Computed values

Task: estimate the DFT (LDA) result for ScB3N4 (P-6m2).
Answer: density of electronic states g(E) within roughly 0.2 eV on either side of the Fermi level 0.256 states/eV per atom